Calculated properties

| Formula | Space group | System | Method | Remark | Defect formation enthalpy ΔHf [eV] |
|---|---|---|---|---|---|
| Sc₄In₃N₇ | Cm, No. 8 | point defect V_Sc⁰ (site 3 of 4), 42 atoms per supercell, pure elements as reference | PBEsol | - | 9.28 |
| Mg5ZnO6 | P31m | neutral Mg vacancy (site 2 of 2), 36-atom cell, from the pure elements | PBEsol | - | 8.58 |
| Cu3Al4 | C2/m | neutral Al vacancy (next to 7 Al and 5 Cu), 35-atom cell, Al-rich | PBE | - | 0.56 |
| CsIO₃ | R3m, No. 160 | point defect V_O⁰, 35 atoms per supercell, pure elements as reference | PBE | doubtful: it includes the strain energy of another functional's geometry | 0.85 |
| zinc-blende ZnS | F4̄3m, No. 216 | point defect V_Zn⁰, 32-atom supercell, S-rich conditions | PBEsol+D3(BJ) | doubtful: it includes the strain energy of another functional's geometry | 2.57 |
| PtCu₅ | Cmmm, No. 65 | point defect V_Cu⁰ (site 2 of 3), 36-atom supercell, Pt-rich conditions | r2SCAN | - | 1.15 |
| Ga₂NP | P3m1, No. 156 | point defect Ga_P⁰ (site 3 of 3), 36 atoms per supercell, pure elements as reference | RPBE | doubtful: it includes the strain energy of another functional's geometry | 2.39 |
| TiSiC₂ | P3m1, No. 156 | point defect Ti_Si⁰ (site 4 of 4), 48 atoms per supercell, pure elements as reference | PBE | doubtful: it includes the strain energy of another functional's geometry | 0.04 |
| Ga2Al2SiO8 | C2/m | neutral O vacancy (next to 1 Ga and 2 Si), 26-atom cell, from the pure elements | PBEsol | - | 4.86 |
| ordered Mg₀.₃₇₅Cd₀.₁₂₅Zn₀.₅O | Pm, No. 6 | point defect V_Mg⁰ (site 2 of 3), 32 atoms per supercell, pure elements as reference | MACE-MPA-0 (machine-learned potential) | - | 6.64 |
| B1 InN | - | point defect V_In⁰, 32-atom supercell, In-rich conditions | PBEsol+D3(BJ) | doubtful: it includes the strain energy of another functional's geometry | 4.56 |
| ordered WSe₁.₅Te₀.₅ | P1̄, No. 2 | point defect V_Te⁰, 24 atoms per supercell, pure elements as reference | rev-vdW-DF2 | - | 2.41 |
| SnSSe | - | neutral Se-on-Sn antisite in a sheet, under +2.4% of biaxial strain in its plane, 36-atom cell, from the pure elements | MACE-MPA-0 (machine-learned potential) | - | 1.82 |
| CaNiZnP2 | I-4m2 | neutral P vacancy, 25-atom cell, from the pure elements | MACE-MPA-0 (machine-learned potential) | - | 0.33 |
| Sc3In2N5 | R-3m | neutral Sc vacancy (site 1 of 2), 30-atom cell, from the pure elements | PET-OMat-S (machine-learned potential) | - | 8.72 |
| GeSiO4 | P21/c | neutral O vacancy (next to 1 Ge and 2 Si), 36-atom cell, from the pure elements | PBE+D3(BJ) | doubtful: it includes the strain energy of another functional's geometry | 5.03 |
| Zr₂W₂C₃ | R3m, No. 160 | point defect Cᵢ⁰, 28 atoms per supercell, pure elements as reference | LDA | doubtful: it includes the strain energy of another functional's geometry | 0.02 |
| Sc₂SeTe₂ | - | point defect Se_Te⁰ (6-fold site) in a sheet, 35 atoms per supercell, pure elements as reference | PBEsol | - | -0.70 |
| In₄Ga₂Se₅S | - | point defect Ga_In⁰ (site 2 of 4) in a sheet, 36 atoms per supercell, pure elements as reference | PBEsol | - | -0.15 |
| ordered Mg₀.₇₅Zn₀.₂₅O | R3̄m, No. 166 | point defect Mg_Zn⁰, 32 atoms per supercell, pure elements as reference | LDA | doubtful: it includes the strain energy of another functional's geometry | -2.82 |
| Al₂O₃ | R3m, No. 160 | point defect V_Al⁰ (5-fold site), 35-atom supercell, O-rich conditions | r2SCAN | - | 3.91 |
| Ga2NbSbO8 | Cm | neutral O vacancy (site 8 of 8), 36-atom cell, from the pure elements | optB88-vdW | doubtful: it includes the strain energy of another functional's geometry | 5.22 |
| ordered MgSn₀.₅Ge₀.₅O₃ | R3, No. 146 | point defect Sn_Mg⁰ (site 2 of 2), 40 atoms per supercell, pure elements as reference | LDA | doubtful: it includes the strain energy of another functional's geometry | 5.63 |
| Ca₆N₂SbAs | Fm3̄m, No. 225 | point defect Caᵢ⁰, 30 atoms per supercell, pure elements as reference | PBE | - | 3.83 |